Simulation summary

crystal & space group & system & functional & result \\
\hline
Ag2PdP2O7 & C2/c & (110) surface, ending in O (out of 3 O) over O, AgP, O, 2 O (out of 3 O) and P & r2SCAN meta-GGA & outward relaxation of surface O atoms relative to the slab center -0.24 angstrom \\
Ca$_{2}$MgSi$_{2}$O$_{7}$ & P2$_{1}$/c & (100) surface, a half layer of O termination above Ca & r2SCAN meta-GGA & outward relaxation of surface O atoms relative to the slab center -0.80 angstrom \\
MnCo$_{2}$Al$_{3}$ & P4/mmm & (100) surface, a half layer of Al termination above MnCo$_{2}$ & r2SCAN meta-GGA & outward relaxation of surface Al atoms relative to the slab center -0.11 angstrom \\
Ba2InTaO6 & Fm-3m & (110) surface, ending in 2 O over Ba2InTaO2 & r2SCAN meta-GGA & outward relaxation of surface O atoms relative to the slab center -0.14 angstrom \\
AgInGa$_{4}$Te$_{8}$ & C2 & (100) surface, Te (out of GaTe$_{2}$) termination above GaTe (out of GaTe$_{2}$) and Te & r2SCAN+rVV10 & outward relaxation of surface Te atoms relative to the slab center 0.05 angstrom \\
MgTa$_{2}$N$_{4}$ & Cmcm & (001) surface, a half layer of MgN termination above N & r2SCAN meta-GGA & outward relaxation of surface N atoms relative to the slab center -0.04 angstrom; outward relaxation of surface Mg atoms relative to the slab center -0.34 angstrom \\
C15 HfMo$_{2}$ & - & (311) surface, a half layer of Mo termination above Hf & r2SCAN meta-GGA & outward relaxation of surface Mo atoms relative to the slab center -0.24 angstrom \\
Ca$_{2}$NbN$_{3}$ & C2/c & (11$\bar{1}$) surface, a half layer of Ca$_{2}$N$_{2}$ termination above CaNb & r2SCAN meta-GGA & outward relaxation of surface N atoms relative to the slab center -0.18 angstrom; outward relaxation of surface Ca atoms relative to the slab center -0.14 angstrom \\
Ca$_{2}$ZnCrN$_{4}$ & Pmn2$_{1}$ & (110) surface, Zn termination above N & r2SCAN meta-GGA & outward relaxation of surface Zn atoms relative to the slab center -0.43 angstrom \\
NiPt3 & P63/mmc & (0001) surface, ending in NiPt3 over NiPt3 & r2SCAN meta-GGA & outward relaxation of surface Ni atoms relative to the slab center -0.03 angstrom; outward relaxation of surface Pt atoms relative to the slab center -0.01 angstrom \\
Cs$_{3}$HgBr$_{5}$ & Pnma & (011) surface, Br termination above Br and Cs & r2SCAN+rVV10 & outward relaxation of surface Br atoms relative to the slab center -0.46 angstrom \\
RhSi3P3 & P21 & (101) surface, ending in Si over 2 P & r2SCAN meta-GGA & outward relaxation of surface Si atoms relative to the slab center -1.00 angstrom \\
calcite-type VBO$_{3}$ & R$\bar{3}$c & (10$\bar{1}$4) surface, O termination above VBO & r2SCAN+U & outward relaxation of surface O atoms relative to the slab center -0.05 angstrom \\
LuNiO$_{3}$ & Imma & (001) surface, a half layer of Lu termination above a half layer of O, O, a half layer of Lu and 2 Ni & r2SCAN meta-GGA & outward relaxation of surface Lu atoms relative to the slab center -0.54 angstrom \\
Th$_{2}$Ag & I4/mcm & (110) surface, a half layer of Ag termination above Th & r2SCAN meta-GGA & outward relaxation of surface Ag atoms relative to the slab center -0.05 angstrom \\
Sr$_{2}$Pt(OH)$_{8}$ & P2$_{1}$/c & (100) surface, H termination above O, H and O & r2SCAN meta-GGA & outward relaxation of surface H atoms relative to the slab center 0.27 angstrom \\
LiIrB & Fddd & (001) surface, a half layer of Li termination above Ir & r2SCAN meta-GGA & outward relaxation of surface Li atoms relative to the slab center -0.32 angstrom \\
InGaAlSb$_{3}$ & Imm2 & (010) surface, InGaAlSb$_{3}$ termination above InGaAlSb$_{3}$ & r2SCAN+rVV10 & outward relaxation of surface In atoms relative to the slab center -0.51 angstrom; outward relaxation of surface Ga atoms relative to the slab center -0.52 angstrom; outward relaxation of surface Al atoms relative to the slab center -0.55 angstrom \\
eta-Mn$_{3}$N$_{2}$ & - & (001) surface, MnN termination above Mn & r2SCAN meta-GGA & outward relaxation of surface N atoms relative to the slab center -0.01 angstrom; outward relaxation of surface Mn atoms relative to the slab center -0.10 angstrom \\
CaCr$_{2}$P$_{2}$ & I4/mmm & (101) surface, P termination above Cr & r2SCAN meta-GGA & outward relaxation of surface P atoms relative to the slab center -0.06 angstrom \\
Tb$_{3}$GaO$_{6}$ & Cmc2$_{1}$ & (110) surface, O termination above Tb & r2SCAN meta-GGA & outward relaxation of surface O atoms relative to the slab center -0.22 angstrom \\
Cu2FeSnS4 & P-42m & (110) surface, ending in half a plane of Cu over S & r2SCAN meta-GGA & outward relaxation of surface Cu atoms relative to the slab center -1.21 angstrom \\
Sr$_{3}$Ag$_{4}$In$_{4}$ & Immm & (001) surface, a half layer of SrAg$_{2}$ termination above Sr & r2SCAN meta-GGA & outward relaxation of surface Ag atoms relative to the slab center -0.16 angstrom; outward relaxation of surface Sr atoms relative to the slab center -0.49 angstrom \\
β-GeTe & - & (110) surface, GeTe termination above GeTe & r2SCAN+rVV10 & outward relaxation of surface Ge atoms relative to the slab center -0.12 angstrom; outward relaxation of surface Te atoms relative to the slab center 0.25 angstrom \\